{"formula": "amorphous SiO2 with 4.1 Si-CH3 per nm²", "case": "one impact of a neutral 25 eV H atom, incident along the normal, on a line that passes 0.98 Å from H 1.2 Å above the top and 1.54 Å from H 1.4 Å above the top, slab at 0 K", "xc": "r²SCAN molecular dynamics", "remark": "not checked against measurements; the error in the total energy is over a tenth of the energy lost; the slab is thin for this impact; one trajectory, not a mean; a learned potential made the glass", "kinetic energy of the transmitted H [eV]": 23.47, "share of its energy that the transmitted H keeps [%]": 93.9}